Calculated properties

crystal; space group; system; method; calculated E_g [eV]
SrPbBr4; P4/nmm; under an applied pressure of 2 GPa; DFT-HSE06; 3.25
Fe7Ni; P4/mmm; +1.5% shear strain between [110] and [001]; DFT-PBE; 0.00
α-LiSiNO; -; -; DFT-PBE; 5.30
In4GaBSb6; Cm; -; DFT-r2SCAN; 0.00